{"compound": "rhombohedral Cd3Zn2S4Se", "space_group": "R3m", "method": "revPBE+D3(BJ)", "elastic stiffness c13 [GPa]": 45.70, "elastic stiffness c33 [GPa]": 112.8, "elastic stiffness c44 [GPa]": 13.63, "Hill-averaged Poisson ratio": 0.372, "longitudinal sound velocity vl (polycrystalline) [km/s]": 4.210, "polycrystalline transverse sound velocity [km/s]": 1.901}
{"compound": "Ni2AuSn", "space_group": "P4/mmm", "method": "GGA-PBE", "elastic stiffness c13 [GPa]": 135.1, "elastic stiffness c33 [GPa]": 167.5, "elastic stiffness c44 [GPa]": 68.05, "Hill-averaged Poisson ratio": 0.373, "longitudinal sound velocity vl (polycrystalline) [km/s]": 4.092, "polycrystalline transverse sound velocity [km/s]": 1.842}